At the r²SCAN level, CoGaPtSc (F-43m) shows a magnetization M of 0.0 Bohr magnetons per atom.
At the r²SCAN level, C15 Co2Zr (Fd-3m) shows a Zr 4d partial density of states at the Fermi level per eV per Zr atom of 0.70 and a Co 3d partial density of states at the Fermi level per eV per Co atom of 0.42.
According to r2SCAN shifted to the HSE06 gap + spin-orbit coupling, F6GaSiTl (P3m1) has a RI (long-wavelength limit) of 1.67, an optical dielectric constant of 2.79, an index of refraction n for 589 nm light of 1.70, a static electronic birefringence of 0.016, a birefringence Δn at 589 nm of 0.016 and an Abbe number of 32.
According to r2SCAN+rVV10 shifted to the HSE06 gap, C6H13Cl2NO (P-1) has an optical absorption edge at 1 μm⁻¹ (direct transitions only) of 6.60 eV, a theoretical blueshift of the absorption onset from the bandgap of 0.20 eV, an optical absorption edge at 10 μm⁻¹ (direct transitions only) of 7.74 eV, a coefficient of direct absorption for 589 nm light of 0.00 per μm and a limiting efficiency of a 0.5-micrometre-thick solar cell based on the direct absorption spectrum of 0.0 %.
According to r²SCAN, O7Si2Y2 (P2_1/m) has an elastic stiffness C11 of 180 GPa, an elastic stiffness C12 of 109 GPa, an elastic stiffness C13 of 83.7 GPa, an elastic stiffness C22 of 201 GPa, an elastic stiffness C23 of 68.5 GPa and an elastic stiffness C33 of 229 GPa.
According to r²SCAN, Hf9Mo4Ge (P63/mmc) has a Hf 5d partial density of states at the Fermi level per eV per Hf atom of 0.52, a Mo 4d partial density of states at the Fermi level per eV per Mo atom of 0.52, a Ge 4s partial density of states at the Fermi level per eV per Ge atom of 0.016 and a Ge 4p partial density of states at the Fermi level per eV per Ge atom of 0.20.
At the r²SCAN level, Ga2Rh4ScZn (P4/mmm) shows a bulk elastic modulus of 194 GPa.
According to r²SCAN, CrNi2Rh5 (I4/mmm) has a spectral width of the hyperbolic regime of 0.00 eV and a ⟨ε2^inter⟩ (800–2500 nm) of 70.
According to r2SCAN+U, MgMnO6Sb (P-31c) has an electric field gradient Vzz at O of -5.55 ×10²¹ V/m², a ηQ(O) of 0.72, a modulus of the oxygen nuclear quadrupole coupling e²Qq/h of 3.44 MHz and a max. NQR freq. (O) of 0.951 MHz.
At the r²SCAN level, V2WMn3 (P4/mmm) shows a slope of ln(magnetic moment) vs. ln(volume) of 2.58 and a bulk modulus B of 111 GPa.
At the r²SCAN level, HfZrNi2Pd2In2 (P-4m2) shows a volume-specific absorption cross-section σ_abs/V of a small sphere in H₂O (400–700 nm) of 16 μm²/μm³ and a volume-specific absorption cross-section σ_abs/V of a small sphere in H₂O (700–1350 nm) of 8.1 μm²/μm³.
At the r2SCAN shifted to the HSE06 gap level, In10NiS10 (Pbam) shows a theoretical blueshift of the absorption onset from the bandgap of 0.03 eV, an optical absorption edge at 10 μm⁻¹ (direct transitions only) of 2.15 eV, a coefficient of direct absorption for 589 nm light of 7.1 per μm and a limiting efficiency of a 0.5-micrometre-thick solar cell based on the direct absorption spectrum of 6.1 %.
At the r²SCAN level, AcLiO5U (C2/c) shows an E(VB) − E(VB−1) of 0.23 eV.
At the r²SCAN level, W2Ir2PtB5 (Imm2) shows a bare Drude plasma energy of 3.58 eV, a minimum unscreened ħω_p over polarizations of 2.48 eV, a solar-weighted absorptance of an optically thick sample of 44 %, a luminous transmittance T_lum for a 10 nm thin film of 24 %, a spectral width of the hyperbolic regime of 0.00 eV and a ⟨ε2^inter⟩ (800–2500 nm) of 38.
According to r²SCAN, Ca2Pd4AgSn3 (P-4m2) has a colour parameter L* of 82, a CIE 1976 a* coordinate of 4, a CIELAB yellow-blue coordinate b* of 15 and a chroma in the CIE L*a*b* colour space of 16.
At the r2SCAN+U+rVV10 level, Br8Cu2MoRb (P-1) shows an E_hull of 45 meV atom⁻¹ and a calculated density of 4.37 g/cm³.